First-principles data

GdScO3 (Pnma) by MS2 -> max. atomic spin moment ms 6.828 Bohr magnetons
TiZr2NbO8 (P-4m2) by DFT (PBE) -> max. atomic spin moment ms 0.394 Bohr magnetons